DFT results

Calculations on a Zn_Si center in Si₂N₂O (Cmc2₁, No. 36) (spin state with total moment 2 μB for defect charge 0 and 1 μB for defect charge -1, metastable form of the defect at charge -1) with DD-r2SCAN yield an ε(-1/0) − Ev of 2.16 eV and an Ec − ε(-1/0) of 5.89 eV.
Calculations on Sc_i in amorphous Al₂O₃ (ground-state site in each structural model, averaged over models) with PBEsol on r2SCAN geometries (remark: not checked against measurements; a learned potential made the glass; charge or spin leaves the guest in some cells; this method may prefer other sites; inside a band) yield an ε(0/+1) − Ev of 3.89 eV.
Calculations on a nearest-neighbor N_O–V_O pair in cubic Y₂O₃ (lowest formation energy configuration for each q) with DD-r2SCAN (remark: its two charges lie on unlike sites or axes; not checked against measurements) yield an ε(-1/0) − Ev of 5.34 eV, a pressure coefficient of the energy separation from the VBM up to the (0/-1) level of 10 meV/GPa and a pressure coefficient of EC − ε(0/-1) of 19 meV/GPa.
With G0W0 from r2SCAN + r2SCAN+rVV10 relaxation energies, we obtain for Sb on Se's site in GeAsSe (Pnna) (remark: not converged with the cell's size; not checked against measurements) an ε(0/+1) − Ev of 0.68 eV and an ε(-1/0) − Ev of 1.46 eV.